Computed values

[DFT-HSE06] β-Ga2O3, substitutional calcium impurity at the gallium site: (1+/0) CTL above the VBM = 0.45 eV, (1+/0) CTL below the CBM = 3.74 eV, (0/1-) CTL above the VBM = 0.77 eV, (0/1-) CTL below the CBM = 3.42 eV
[r2SCAN with HSE06 band edges] Ba2Ga6O11 (#58), substitutional carbon impurity at the oxygen site, Wyckoff position 8h (0.14, 0.95, 0.16) (remark: further charges may be stable): unpaired electron number in the q = +4 state = 0.00, unpaired electron number in the q = +2 state = 0.00, unpaired electron number in the q = 0 state = 2, unpaired electron number in the q = -1 state = 1, unpaired electron number in the q = -2 state = 0.00
[r2SCAN+rVV10 with HSE06 band edges] Cu2CdGeTe4 (#121), germanium antisite on the copper site, at the chemical potential limit most favorable to the defect (remark: further charges may be stable): formation energy E_f of the defect with charge +2 for a Fermi level at the top of the valence band = 1.01 eV, formation energy E_f of the defect with charge +1 for a Fermi level at the top of the valence band = 0.91 eV, formation energy E_f of the defect with charge 0 for a Fermi level at the top of the valence band = 1.57 eV
[r2SCAN with HSE06 band edges] pyrite PtP2, vacancy on the phosphorus sublattice, at the chemical potential limit most favorable to the defect: energy of defect formation with the Fermi level at the gap centre = 2.90 eV
[r2SCAN with HSE06 band edges] cubic MgO2, substitutional nitrogen impurity at the oxygen site: (1+/0) CTL above the VBM = 1.52 eV, (1+/0) CTL below the CBM = 4.84 eV, (0/1-) CTL above the VBM = 2.88 eV, (0/1-) CTL below the CBM = 3.48 eV
[DFT-r2SCAN] Li6Zr6HCl18 (#1), neutral vacancy on the lithium sublattice, 1a site (0.88, 0.07, 0.63), Li-rich conditions: unrelaxed formation energy E_f = 2.45 eV, change in net magnetic moment = 1 Bohr magnetons
[DFT-r2SCAN] LuNi4Cd (#216), (110) facet, terminated by a half-occupied layer of Ni, with LuNi2Cd beneath: surface energy = 2.00 J/m²
[DFT-HSE06] zincite (ZnO), substitutional gallium impurity at the zinc site (remark: further charges may be stable): (1+/0) CTL below the CBM = 0.03 eV [experiment: ZnO (P63mc): defect level below the conduction band = 54.5 meV (for Ga, donor, Ga on Zn site, photoluminescence)]
[r2SCAN with HSE06 band edges] ZnInGaO4 (#63), substitutional magnesium impurity at the gallium site (remark: further charges may be stable): unpaired electron number in the q = 0 state = 1, unpaired electron number in the q = -1 state = 0.00
[DFT-r2SCAN] Sr3Ga4 (#71), (001) facet, Sr-terminated, with Ga beneath: isotropic surface stress f (tensile positive) = 1.0 N/m
[DFT-r2SCAN] Lu0.375Gd0.625TaO4 (#13), randomly substituted solid solution: mean atomic volume = 12.3 Å³ per atom
[r2SCAN with HSE06 band edges] Pb2ZrTiO6 (#160), zirconium antisite on the titanium site: unpaired electron number in the q = +1 state = 1, unpaired electron number in the q = 0 state = 0.00